formula; system; method; result
MoF6 adsorbed on Mo(110) precovered with 5.3 CH3 per nm²; 1.12 nm² cell; rev-vdW-DF2; "shortest bond from adsorbate Mo to surface Mo 2.81 Å; shortest bond from adsorbate F to surface Mo 2.08 Å; longest Mo-F bond length within the adsorbate 2.25 Å"
MoHCp adsorbed on Mo/N-terminated β-Mo2N(001); -; rev-vdW-DF2; "shortest bond from adsorbate Mo to surface Mo 2.62 Å; shortest bond from adsorbate C to surface Mo 2.51 Å; shortest bond from adsorbate H to surface Mo 1.85 Å; longest Mo-C bond length within the adsorbate 2.34 Å; longest C-C bond length within the adsorbate 1.45 Å; Mo-H bond length within the adsorbate 1.88 Å"